When a sheet of Tl2ZrBr6 (space group R-3) (1 layer) is calculated with DFT (LDA), the E_vac − E_CBM is 4.33 eV.
When the (100) surface of GaAlSb2 (space group Pmn21) (13.0 Å film) is calculated with hybrid DFT (HSE06), the surface energy γ is 0.51 J/m2.
When a neutral nitrogen-site vacancy (site 1 of 6) in monoclinic ScAl₂N₃ (space group Cm) (36-atom supercell, elemental reference states) is calculated with DFT (LDA) (remark: doubtful: it includes the strain energy of another functional's geometry), the formation energy E_f is 4.90 eV.
We ran DFT-PBEsol on a copper substitutional on palladium (site 2 of 2) in orthorhombic NaPd₃Ge₂ (space group Imma) (1 out of 18) and found that its ΔE_sub is 1.10 eV.
When the (001) face of tetragonal NdScGe (space group I4/mmm) (thickness t = 7.9 Å) is calculated with WC, the electronic density of states near the Fermi level (within about 0.2 eV) is 6.086 states/eV per atom, the spin polarization near EF is 94.10 % and the largest single-site spin moment (m_max) is 3.454 Bohr magnetons.
We ran DFT (r2SCAN) on Be2GeSiAsP3 (space group P1) and found that its ΔHf is -0.36 eV atom⁻¹.
We ran DFT-PBEsol on Nb2Co3Cu (space group R-3m) and found that its electronic density of states near the Fermi level (within about 0.4 eV) is 1.414 states/eV per atom.
We ran DFT-PBEsol on a (110) thin film of Pd₂AgSb (≈9-Å-thick layer with the outermost Ag substituted by Li, indices in the ordered crystal's lattice basis) (remark: doubtful) and found that its electronic density of states near the Fermi level (within about 0.2 eV) is 0.414 states/eV per atom.
We ran DFT (r2SCAN) on In3GaP4 (space group I-42m) and found that its mean atomic volume is 24.3 A^3/atom.
When the (11-20) surface of SrMg2P2 (space group P-3m1) (6.4 Å film) is calculated with HSE12s, the E_vac − E_CBM is 2.99 eV.
When monoclinic Ba₂OHI (space group C2/m) is calculated with DFT-PBEsol, the ΔHf is -1.89 eV atom⁻¹.
When the (010) surface of Ba4SbS2 (space group Cmcm) (14.6 Å film) is calculated with PET-OMat-S (machine-learned potential), the surface energy γ is 0.32 J/m2.
We ran hybrid DFT (HSE06) on orthorhombic Hf₂NiSi₃ (space group Fmmm) and found that its electronic density of states near the Fermi level (within about 0.4 eV) is 0.193 states/eV per atom.
We ran DFT (LDA) on Hg substituting for Ga (site 1 of 3) in InGa3Te3Se (space group P3m1) (1 in 12) (remark: doubtful) and found that its cell spin magnetic moment is 0.382 Bohr magnetons and its largest single-site spin moment (m_max) is 0.014 Bohr magnetons.
When trigonal Hf₂CN₄ (space group P3̄m1) is calculated with DFT-PBEsol, the mean atomic volume is 12.1 A^3/atom.
We ran r²SCAN+SOC on the (112̄0) face of rhombohedral BaSrPtZn (space group R3m) (thickness t = 4.4 Å) and found that its calculated electronic band gap is 0.00 eV.
When a chlorine substitutional on sulfur (next to 3 Cu and 1 Si) in monoclinic Cu₂SiS₃ (space group Cm) (1 out of 18) is calculated with WC, the cell spin magnetic moment is 1 Bohr magnetons and the largest single-site spin moment (m_max) is 0.294 Bohr magnetons.
We ran DFT (r2SCAN) on monoclinic BaCaSnSb₂ (space group C2) and found that its electronic density of states near the Fermi level (within about 0.4 eV) is 0.371 states/eV per atom.
We ran hybrid DFT (HSE06) on tetragonal CdHgZn₂S₄ (space group P4̄2m) and found that its calculated maximum gap around the Fermi energy is 2.007 eV and its calculated E_LUMO − E_HOMO is 2.007 eV.
We ran DFT-PBEsol on the (110) face of tetragonal HfTi₃C₂N₂ (space group P4mm) (thickness t = 10.9 Å) and found that its surface energy γ is 1.47 J/m2.
We ran r²SCAN+rVV10 on the (0001) face of rhombohedral Au₂Cu₃ (space group R3̄m) (thickness t = 14.3 Å) and found that its electronic density of states near the Fermi level (within about 0.2 eV) is 0.303 states/eV per atom.
When the (0001) face of hexagonal PuCl₃ (space group P6₃/m) (thickness t = 4.2 Å) is calculated with DFT-PBEsol, the magnetic moment is 1.25 μB/atom.
We ran r²SCAN+D3(BJ) on a 2D sheet of orthorhombic La₂SeSTe₄ (space group Amm2) (2 ML) and found that its electronic density of states near the Fermi level (within about 0.2 eV) is 0.162 states/eV per atom.
When a neutral arsenic-site vacancy (8-fold site) in tetragonal CsMg₄As₃ (space group P4/mmm) (calculated in a cell of 32 atoms) is calculated with DFT (r2SCAN), the average outward relaxation of the first-neighbor shell around the defect is -0.057 Å and the largest displacement magnitude among host-lattice atoms is 0.079 Å.
We ran rev-vdW-DF2 on triclinic Ba₂IrBiO₆ (space group P1̄) (remark: doubtful: it includes the strain energy of another functional's geometry) and found that its ΔHf is -1.93 eV atom⁻¹.
We ran DFT-PBEsol on a selenium substitutional on tellurium in hexagonal Sc₆CrTe₂ (space group P6̄2m) (1 out of 6) and found that its electronic density of states near the Fermi level (within about 0.4 eV) is 0.809 states/eV per atom.
We ran PET-OMat-S (machine-learned potential) on the (101̄0) face of hexagonal Zr₂Ga (space group P6₃/mmc) (thickness t = 4.2 Å) and found that its surface energy γ is 1.74 J/m2.
When orthorhombic TiNi (space group Cmcm) is calculated with r²SCAN+rVV10, the electronic density of states near the Fermi level (within about 0.4 eV) is 0.806 states/eV per atom.
We ran DFT-PBEsol on orthorhombic NbVO₄ (space group Cmcm) and found that its calculated electronic band gap is 0.00 eV.
When orthorhombic Ru₅Ir₆Co (space group Immm) is calculated with PBEsol+DMFT, the maximum PM-phase persistent d-shell moment is 0.509 Bohr magnetons, the maximum equal-time d-shell moment is 1.599 Bohr magnetons and the mass enhancement m*/m is 1.232.
When the (101̄1) face of D019 WIr₃ (space group P6₃/mmc) (thickness t = 6.4 Å) is calculated with DFT (LDA), the calculated electronic band gap is 0.00 eV.
We ran r²SCAN-L on Pb substituting for Ta in Ta2Nb2MoP5 (space group P-6m2) (1 in 6) (remark: doubtful: it includes the strain energy of another functional's geometry) and found that its ΔE_sub is 5.25 eV.